low-density a-InGaZnO4 (ρ = 4.75 g/cm³), In atom (bonded to 5 O at 2.10 to 2.18 Å), quenched, defect-free, sample ID 6 by r2SCAN with semicore states (remark: such values missed their lab check, which had only other elements; a learned potential made the glass) → ¹¹⁵In NMR quadrupolar coupling parameter C_Q 271 MHz